DFT results

At the r2SCAN level, tetragonal B4CO4 in I-4 shows a calculated VBM–CBM gap of 6.10 eV.

At the BEEF-vdW level, Mo2IrZn in P4/mmm (on the lattice of Fe2IrZn) shows a calculated VBM–CBM gap of 0.00 eV.